DFT results

Q: What does optB88-vdW give for a neutral As vacancy (site 2 of 4) in HfZr2Pd4As4 (space group P1) (33-atom cell)?
A: The near-Fermi-level density of states (DOS, window half-width ≈ 0.4 eV) is 0.352 states/eV per atom.

Q: What does optPBE-vdW give for O substituting for N (O_N) (next to 4 V and 2 W) in V2W2CN3 (space group Fmm2) (1/9 substitution)?
A: The near-Fermi-level density of states (DOS, window half-width ≈ 0.4 eV) is 0.409 states/eV per atom.

Q: What does rev-vdW-DF2 give for neutral Sn on the Rh site (Sn_Rh) (10-fold site) in Rh5Sn7 (space group I4mm) (36 atoms per supercell)?
A: The near-Fermi-level density of states (DOS, window half-width ≈ 0.4 eV) is 0.360 states/eV per atom.

Task: estimate the HSE12s result for Pb substituting for Mo (Pb_Mo) in TaMo2 (space group I4/mmm) (1/18 substitution).
Answer: near-Fermi-level density of states (DOS, window half-width ≈ 0.4 eV) 0.480 states/eV per atom

Task: estimate the r2SCAN result for Au3CuIn2 (space group P4mm).
Answer: near-Fermi-level density of states (DOS, window half-width ≈ 0.4 eV) 0.315 states/eV per atom

Task: estimate the r2SCAN+rVV10 result for a neutral Ni vacancy in MgScPdNi (space group F-43m) (32-atom cell).
Answer: near-Fermi-level density of states (DOS, window half-width ≈ 0.4 eV) 0.595 states/eV per atom

Task: estimate the HSEsol result for a neutral Ir vacancy (site 1 of 2) in Ir3Rh5 (space group Pmm2) (32-atom cell).
Answer: near-Fermi-level density of states (DOS, window half-width ≈ 0.4 eV) 0.869 states/eV per atom

Q: What does TM give for Ta substituting for Zr (Ta_Zr) (14-fold site) in Zr4In2N (space group I41/amd) (1/16 substitution)?
A: The near-Fermi-level density of states (DOS, window half-width ≈ 0.4 eV) is 0.611 states/eV per atom.

Q: What does HISS give for Pd3AuBi2Sb6 (space group R-3)?
A: The near-Fermi-level density of states (DOS, window half-width ≈ 0.4 eV) is 0.331 states/eV per atom.

Task: estimate the HSE06 result for a neutral vacant Pd site (Va_Pd) in Zr2PdSi2 (space group Immm) (35 atoms per supercell).
Answer: near-Fermi-level density of states (DOS, window half-width ≈ 0.4 eV) 0.488 states/eV per atom

Q: What does HSE06 give for CaGa3Al (space group I4mm)?
A: The near-Fermi-level density of states (DOS, window half-width ≈ 0.4 eV) is 0.208 states/eV per atom.

Task: estimate the PBEsol result for TaW5Mo4 (space group P4/mmm).
Answer: near-Fermi-level density of states (DOS, window half-width ≈ 0.4 eV) 0.519 states/eV per atom